Calculated properties

At the hybrid DFT (HSE06) level, CaMg2S3 (Immm) shows a computed VBM–CBM gap of 4.1 eV.